Calculated properties

Task: estimate the GGA-PBE result for a 2D sheet of ordered WTe0.75Se1.25 (remark: doubtful: it includes the strain energy of another functional's geometry).
Answer: mixing energy relative to isostructural WTe2 and WSe2 sheets 10.83 meV atom⁻¹

Task: estimate the Stillinger-Weber (force field) result for a 2D sheet of ordered WTe1.25Se0.75 (remark: doubtful: the cell and its end members may not have kept one structure).
Answer: mixing energy relative to isostructural WTe2 and WSe2 sheets 26.63 meV atom⁻¹

Task: estimate the HSE06+D3(BJ)-ATM result for a 2D sheet of SeTe5W3 (remark: doubtful: it includes the strain energy of another functional's geometry).
Answer: mixing energy relative to isostructural WTe2 and WSe2 sheets 7.656 meV atom⁻¹

Task: estimate the PET-MAD-S 1.6+D3(BJ) (machine-learned potential) result for a sheet of W4TeSe7.
Answer: mixing energy relative to isostructural WTe2 and WSe2 sheets -6.181 meV atom⁻¹